Computed values

| formula | functional | adsorption-induced change in zero-point energy [eV] | sum of net atomic Bader charges over the adsorbate [e] | ΔΦ_ads at an area of 1.4 nm² per adsorbate [eV] | harmonic ν_max of the adsorbate [cm⁻¹] |
|---|---|---|---|---|---|
| AlI on the Al-terminated (110) surface of Al3Ti | rev-vdW-DF2 | 0.03 | -0.26 | 0.18 | 409 |